| Crystal | Space group | System | Theory | Formation energy from the elements [eV per atom] |
|---|---|---|---|---|
| Cu3Zn2O5 | P2/m | - | r2SCAN | -1.08 |
| CuMo6Te8 | P-1 | no spin | r2SCAN | -0.22 |